Calculated properties

- Hf4PtS8TeSe, ultrathin sheet, isotropic in-plane strain of +2.25%: PBE mean distance to the nearest neighbour 2.548 Å, height between the outermost atoms 3.497 Å, shortest distance from Se to its first shell of neighbours 2.660 Å, longest distance from Se to its first shell of neighbours 2.737 Å
- tetragonal TiZrN2 (space group P4/mmm, tetragonal): PET-OMat-S (machine-learned potential) elastic constant C44 109.5 GPa, Poisson's ratio (Hill average) 0.275, longitudinal speed of sound in a polycrystal 8.308 km/s, transverse speed of sound in a polycrystal 4.626 km/s, elastic Debye temperature 689.1 K
- tetragonal Ba2ZrGeO6 (space group I4/mmm, tetragonal), lattice parameters set to Ba2ZrPbO6 values: PBEsol (remark: without LO-TO splitting) top optical phonon 587 cm⁻¹
- monoclinic RbNaH2O2 (space group Pm, monoclinic), +3% (001) biaxial strain: r2SCAN energy relative to the unstrained cell 3.790 meV/atom, mean in-plane stress, positive in tension 1.183 GPa
- InGaSe2 (space group R3m), at 2 GPa: SevenNet-0+D3(BJ) (machine-learned potential) lowest optical phonon at the zone centre (negative if imaginary) 34.70 cm⁻¹
- orthorhombic RbKAl2H8 (space group Cmmm, orthorhombic): r2SCAN+rVV10 hole mass (harmonic mean over directions) 0.878 m_e
- monoclinic TaNb3S8 (space group P2/m, monoclinic): SevenNet-l3i5 (machine-learned potential) (remark: doubtful: it includes the strain energy of another functional's geometry) energy of formation -0.97 eV per atom
- VPtTe4 (space group P2/m): LDA net moment 0.25 μB per atom
- tetragonal Mn3Sn (space group I4/mmm, tetragonal): PBEsol lattice constant a 3.863 Å, lattice constant c 7.308 Å, density 8.635 g/cm³, mean distance to the nearest neighbour 2.659 Å, shortest distance from Sn to its first shell of neighbours 2.659 Å, longest distance from Sn to its first shell of neighbours 2.731 Å
- MoSTe, sheet: HSE06 calculated band gap 0.43 eV
- cubic Zn3O4 (space group Fd-3m, cubic), lattice parameters set to Co3O4 values: PBEsol density of states within about 0.4 eV of the Fermi level 0.735 states/eV per atom
- CdSnN2 (space group P3m1), at 3 GPa: PBEsol density of states within about 0.2 eV of the Fermi level 0.170 states/eV per atom, mean Fermi velocity 1.869 10⁵ m/s
- tetragonal Ag2Cu2PCl (space group P4mm, tetragonal): LDA calculated band gap 0.00 eV
- monoclinic InGa2Al3As6 (space group Pm, monoclinic): MACE-MPA-0 (machine-learned potential) lowest optical phonon at the zone centre (negative if imaginary) 48.55 cm⁻¹
- trigonal W3TiSe5Te3 (space group P3m1, trigonal): LDA volume 21.6 Å³ per atom
- YbSi (space group Cmcm): r2SCAN volume 22.9 Å³ per atom